Calculated properties

When an In atom (neighbours O at 1.98, 2.06, 2.10 and 2.12 Å; nearest metal Ga at 2.95 Å; 2.35 Å from the defect) at an O vacancy (charge +2; the missing O was bonded to 1 In, 1 Ga and 1 Zn; nearest metals Zn at 2.0 Å, In at 2.3 Å, Ga at 2.5 Å, Zn at 3.1 Å and In at 3.3 Å) in amorphous InGaZnO4 (cooled at 270 K/ps) is calculated with LAK on r²SCAN geometries (remark: such values missed their lab check, which had only other elements; a learned potential made the glass), the ¹¹⁵In quadrupolar coupling constant C_Q is -399 MHz and the EFG asymmetry parameter η is 0.47.
When an In atom (bonded to 5 O; 3.37 Å from the defect) at an O vacancy (charge +2; the missing O was bonded to 2 In and 2 Zn; nearest metals In at 2.0 Å, Zn at 2.3 Å, Zn at 2.3 Å, In at 3.0 Å and Zn at 3.4 Å) in amorphous In-Ga-Zn oxide (In:Ga:Zn = 3:1:1) is calculated with HSE06 on r²SCAN geometries (remark: such values missed their lab check, which had only other elements; a learned potential made the glass; includes a lasting rearrangement of the glass; the sign means little, as η is near 1), the ¹¹⁵In quadrupolar coupling constant C_Q is -146 MHz.
We ran LAK on r²SCAN geometries on an In atom (bonded to 5 O at 2.05 to 2.13 Å) in amorphous In-Ga-Zn oxide (In:Ga:Zn = 1:1:2) (defect-free, quenched sample 5) (remark: such values missed their lab check, which had only other elements; a learned potential made the glass) and found that its ¹¹⁵In quadrupolar coupling constant C_Q is -188 MHz.
We ran LAK on r²SCAN geometries on an In atom (bonded to 5 O; to 4 O without the defect; 2.64 Å from the defect) at interstitial H (charge -1; as a hydroxyl; nearest metals In at 2.6 Å, In at 2.7 Å, In at 2.8 Å, In at 2.8 Å and In at 3.1 Å) in amorphous In2O3 (remark: such values missed their lab check, which had only other elements; a learned potential made the glass; it may ionize in a larger cell; metals trap two of the electrons, and in HSE06 such forms are almost never as stable as charge +1; includes a lasting rearrangement of the glass; the sign means little, as η is near 1) and found that its ¹¹⁵In quadrupolar coupling constant C_Q is 183 MHz.